Simulation summary

| crystal | system | theory | remark | result |
|---|---|---|---|---|
| atomic H on the Si-terminated C49-TiSi2(021) surface | axes a < c < b, the most weakly bound atom of an adsorbed layer of 9.8 H atoms/nm² (8 per cell), with the others left on the surface, most stable site | rev-vdW-DF2 | the real surface would probably be partly covered by its own adatoms | z(H) − z(top atoms of clean surface) 0.38 Å; minimum H–Si interatomic distance 1.64 Å; minimum H–Ti interatomic distance 2.02 Å; minimum separation between this H and the remaining H adatoms 2.36 Å; H Bader charge -0.63 e |
| transition state for H penetration into the Mo(100) surface | 1.3 H atoms/nm², between its most stable site up to 2.15 Å deep and that 2.15 to 4.3 Å deep | rev-vdW-DF2 | - | z(H) − z(top atoms of clean surface) -1.77 Å; minimum H–Mo interatomic distance 1.77 Å; H Bader charge -0.47 e |
| substitutional H at the Si site 2.6 Å below the Si/Ti-terminated Ti5Si3(0001) surface | H sits at the side of the vacancy, whose formation is included | rev-vdW-DF2 | - | z(H) − z(top atoms of clean surface) -2.98 Å; off-site relaxation distance of hydrogen 1.07 Å; minimum H–Ti interatomic distance 1.96 Å; H Bader charge -0.72 e; maximum relaxation distance of any host atom 0.90 Å |
| Si/Ti-terminated TiSi(210) with H in a subsurface interstitial position | axes b < c < a, 1.0 H atoms/nm², most stable site 2.15 to 4.3 Å deep | rev-vdW-DF2 | - | z(H) − z(top atoms of clean surface) -4.14 Å; minimum H–Ti interatomic distance 1.97 Å; minimum H–Si interatomic distance 2.40 Å; H Bader charge -0.52 e |
| H substituting for one Si atom at a depth of 3.3 Å in Ni/Si-terminated NiSi(010) | axes b < a < c, H sits at the side of the vacancy, whose formation is included | rev-vdW-DF2 | - | z(H) − z(top atoms of clean surface) -3.39 Å; off-site relaxation distance of hydrogen 0.95 Å; minimum H–Ni interatomic distance 1.65 Å; H Bader charge -0.20 e; maximum relaxation distance of any host atom 0.19 Å |
| H occupying a subsurface interstitial site under the tetragonal MoSi2(110) surface with mixed Mo/Si termination | 1.9 H atoms/nm², most stable site 2.15 to 4.3 Å deep | rev-vdW-DF2 | - | z(H) − z(top atoms of clean surface) -3.37 Å; minimum H–Si interatomic distance 1.79 Å; minimum H–Mo interatomic distance 1.84 Å; H Bader charge -0.54 e |
| substitutional H at a site 5.2 Å below the Rh(110) surface | H sits at the side of the vacancy, whose formation is included | rev-vdW-DF2 | - | z(H) − z(top atoms of clean surface) -4.31 Å; off-site relaxation distance of hydrogen 1.13 Å; minimum H–Rh interatomic distance 1.83 Å; H Bader charge -0.07 e; maximum relaxation distance of any host atom 0.07 Å |
| substitutional hydrogen impurity on a host site 2.3 Å below the stepped (10-15) face of ruthenium | H sits at the side of the vacancy, whose formation is included | rev-vdW-DF2 | metastable, as the impurity lies lower away from the site | z(H) − z(top atoms of clean surface) -3.39 Å; off-site relaxation distance of hydrogen 1.15 Å; minimum H–Ru interatomic distance 1.86 Å; H Bader charge -0.14 e; maximum relaxation distance of any host atom 0.18 Å |